Computed values

formula	system	functional	remark	mean Born effective charge of O along a [e]	mean Born effective charge of O along b [e]	mean Born effective charge of O along c [e]
rutile TiO2 with 2 In for Ti and 1 O vacancy in 8 formula units	lowest arrangement found, stress-free, space group Imm2, the ideal rutile cell's axes a ≤ b	PBEsol on r²SCAN+rVV10 geometries	not checked against measurements	-2.61	-2.61	-2.94